First-principles data

With r2SCAN+D3(BJ), we obtain for rhombohedral Te2Se (No. 160) (under biaxial strain of +1.2% in the (0001) plane) a calculated lowest direct band-gap energy E_dir of 0.756 eV.